DFT results

compound, symmetry, case, functional, formation enthalpy [eV]
tetragonal TaNb6, No. 139, "neutral antisite tantalum on the niobium sublattice (Ta_Nb) (site 2 of 3), Ta-rich environment, 35 atoms per supercell", PBEsol, -0.01
orthorhombic CsCuS, No. 63, "neutral vacant copper site (Va_Cu), relative to the pure elements, supercell of 36 atoms", PBEsol, 1.09